{"compound": "H-terminated Ge(001)-(2×1)", "system": "neutral Bi atom on Ge's site, 1.28 nm² simulation cell", "method": "rev-vdW-DF2//r2SCAN+rVV10", "remark": "r2SCAN+rVV10 missed its lab check", "segregation energy from the ninth atomic layer to the third atomic layer (between the dimer rows) (negative if favourable) [eV]": -0.23, "segregation energy from the ninth atomic layer to the third atomic layer (under a dimer row) (negative if favourable) [eV]": -0.05, "segregation energy from the ninth atomic layer to the fourth atomic layer (between the dimer rows) (negative if favourable) [eV]": -0.18, "segregation energy from the ninth atomic layer to the fourth atomic layer (under a dimer row) (negative if favourable) [eV]": 0.06, "segregation energy from the ninth atomic layer to the sixth atomic layer (negative if favourable) [eV]": -0.03, "segregation energy from the ninth atomic layer to the top atomic layer, with that site's H gone to the gas as ½ H2 (negative if favourable) [eV]": -1.50}
{"compound": "ordered Hf0.5Zr0.5O2", "space_group": "#7", "system": "Al_Hf–Ti_Hf center, polar orthorhombic phase, Hf and Zr in alternate (001) planes, charge -2, spin 1/2, about C1 symmetry, nucleus: Ti with 6 O at 1.98 to 2.19 Å, part of the defect and with the most spin", "method": "DD-PBE0 on HSE06 geometries", "net spin on the atom (in its Voronoi cell) [electrons]": 0.894}
{"compound": "acac-release step BH2OC(CH3)(CHC(CH3)(O))* ⟶ acac* + BH2* at the Ru(0001) surface", "system": "acac: acetylacetonate", "method": "r2SCAN+rVV10//rev-vdW-DF2", "remark": "the same calculation in rev-vdW-DF2 missed its lab check; a lower, chelated state may have been missed", "activation barrier from the adsorbed reactant [eV]": 1.10}
{"compound": "threefold-coordinated Si atom with one dangling bond and three C neighbours, near the interface between SiO2 and 4H-SiC(11-20)", "system": "0.8 Å into the 4H-SiC from interface 1, total charge 0, reaction: Si-H + HF → Si-F + H2", "method": "HISS", "remark": "one path at one site in one model; an end point may not be fully relaxed; not checked against measurements", "forward barrier [eV]": 2.24, "reverse barrier [eV]": 1.62, "reaction energy (final less initial state) [eV]": 0.62}
{"compound": "rearranged form of bare monoclinic HfO2(001), then modified (O replaced by S: 0.9 per nm²)", "system": "recoil ejection of HfS from the surface, kick along the outward normal to the group HfS as a whole with ligands that it shared with its neighbours, which has 5 Hf-O and 2 S-Hf bonds to the surface and whose Hf lies 0.88 Å below the highest atom, 1.06 nm² cell at 0 K", "method": "r2SCAN molecular dynamics", "remark": "not checked against measurements", "outward kinetic energy left to the HfO2S once it has escaped (estimated after a recoil of 21.61 eV) [eV]": 0.35, "outward kinetic energy left to the HfO2S once it has escaped (estimated after a recoil of 32.97 eV) [eV]": 11.96}
{"compound": "single Co atom inserted into an amorphous SiCN:H network with 21 at.% H", "system": "charge state +2, averaged over the lowest-energy site in each cell", "method": "r²SCAN", "remark": "this method missed its lab check; the glass is a bond-switching model; the guest binds to a flaw of the glass in some cells", "distance from Co to its nearest atom [Å]": 1.84}
{"compound": "amorphous multicomponent oxide with In, Ga and Zn cations in a mole ratio of 1:1:4", "system": "Zn atom (with a share of the trapped electrons; neighbours O at 1.95, 2.00 and 2.15 Å; nearest metal In at 2.72 Å; 1.75 Å from the defect) at an O vacancy (charge 0; the missing O was bonded to 2 In and 2 Zn; nearest metals In at 1.5 Å, Zn at 1.8 Å, Zn at 2.2 Å, Ga at 3.0 Å and In at 3.1 Å)", "method": "r2SCAN ΔSCF", "remark": "not checked against measurements; a learned potential made the glass", "core-level Zn 2p binding-energy shift (relative to its element's mean in the defect-free film) [eV]": 0.26}
{"compound": "low-density a-InGaZnO4 (ρ = 4.75 g/cm³)", "system": "In atom (with a share of the trapped electrons; neighbours O at 2.16, 2.23, 2.25, 2.41 and 2.43 Å; nearest metal Zn at 2.91 Å; 1.75 Å from the defect) at an O vacancy holding one H (charge -1; as H on metal; the missing O was bonded to 3 In; nearest metals In at 1.7 Å, In at 1.7 Å, In at 2.2 Å, Zn at 3.1 Å and Zn at 3.3 Å)", "method": "r²SCAN", "remark": "such values missed their lab check, which had only other elements; a learned potential made the glass; it may ionize in a larger cell; metals trap two of the electrons, and in HSE06 such forms are almost never as stable as charge +1", "quadrupole coupling C_Q of ¹¹⁵In [MHz]": 184, "field-gradient asymmetry η": 0.56}
{"compound": "tetragonal SrTiO3", "system": "point defect Os_Ti, charge -1, spin 1/2, about C4h symmetry, nucleus: Os with 6 O at 1.99 to 2.02 Å, part of the defect and with the most spin", "method": "PBEsol on HSE06 geometries", "remark": "some of the distortion may be the host's own", "net spin on the atom (in its Voronoi cell) [electrons]": 0.626}
{"compound": "wurtzite AlN", "space_group": "P63mc", "system": "Ge on Al's site next to Ge on Al's site, in its lowest form at each charge", "method": "HSE06", "remark": "the pair may not be bound; not checked against measurements", "lowest principal value of the elastic dipole (positive if it expands the crystal) (charge +2, Fermi level at the valence band top) [eV]": -5.2, "middle principal value of the elastic dipole (positive if it expands the crystal) (charge +2, Fermi level at the valence band top) [eV]": -5.2, "highest principal value of the elastic dipole (positive if it expands the crystal) (charge +2, Fermi level at the valence band top) [eV]": 14.6}
{"compound": "SiH3SiH2 on Si-terminated tetragonal MoSi2(112) with 5.6 preadsorbed I atoms per nm²", "system": "periodic surface cell of 1.24 square nanometres", "method": "rev-vdW-DF2", "remark": "the surface itself rearranges; the layer rearranges into a higher form than its reference, and a lower one may exist; the search may have missed a lower arrangement of the layer", "shortest bond from adsorbate Si to surface Si [Å]": 2.39, "longest Si-H bond length within the adsorbate [Å]": 1.50, "Si-Si bond length within the adsorbate [Å]": 2.35}
{"compound": "rearranged OH-bearing amorphous Ta2O5 surface at an adsorbed HCl coverage of 1.6 nm⁻²", "system": "removal of one surface atom as H2O(g), in-plane supercell area: 1.27 nm2", "method": "rev-vdW-DF2//r2SCAN+rVV10", "remark": "not checked against measurements; an upper bound; one patch of a glass that a learned potential made; the starting surface has a lower form", "removal energy (at the easiest site found, with any ligands taken from the surface) [eV]": 0.75}
{"compound": "amorphous In-Ga-Zn oxide (In:Ga:Zn = 10:1:1)", "system": "O atom (bonded to 2 In and 1 Zn; 2.65 Å from the defect) at interstitial H (charge -1; as H on metal; nearest metals In at 1.9 Å, In at 2.0 Å, Zn at 2.5 Å, In at 3.0 Å and In at 3.6 Å)", "method": "LAK on r2SCAN geometries", "remark": "such values missed their lab check; a learned potential made the glass; usually not the lowest form at this charge", "quadrupole coupling C_Q of ¹⁷O [MHz]": -4.76}
{"compound": "transition state of the gas-phase reaction MoO2(acac)2 + C6H5OH → MoO(OC6H5)(acac)2(OH)", "system": "singlet path; second reactant: a molecular model of a phenolic hydroxyl; surface modeled: an oxidised carbon mask, or a resist; acac: acetylacetonate", "method": "ωB97X-D3(BJ)", "H-O distance (breaking bond) [Å]": 1.23, "H-O Mayer bond order (breaking bond)": 0.42, "Mo-O distance (forming bond) [Å]": 2.29, "Mo-O Mayer bond order (forming bond)": 0.51, "H-O distance (forming bond) [Å]": 1.17, "H-O Mayer bond order (forming bond)": 0.52}
{"compound": "tetragonal perovskite BaTiO3", "system": "point defect Bi_Ti, each chemical potential set to the energy per atom of the pure element", "method": "rev-vdW-DF2 with HSE06 band edges", "remark": "the perfect host is probably unstable at 0 K; not checked against measurements", "formation energy with Fermi level in mid gap [eV]": 7.64, "most stable charge with Fermi level in mid gap [e]": 1}
{"compound": "Ga2O3 in the amorphous phase", "system": "Ga atom (with a share of the trapped electrons; neighbours O at 1.85, 1.89 and 1.97 Å; nearest metal Ga at 2.44 Å; 5.19 Å from the defect) at interstitial H (charge -1; as a hydroxyl; nearest metals Ga at 2.4 Å, Ga at 2.5 Å, Ga at 2.6 Å, Ga at 2.6 Å and Ga at 2.9 Å)", "method": "r²SCAN", "remark": "such values missed their lab check; a learned potential made the glass; metals trap two of the electrons; includes a lasting rearrangement of the glass", "quadrupole coupling C_Q of ⁷¹Ga [MHz]": 27.2, "field-gradient asymmetry η": 0.83}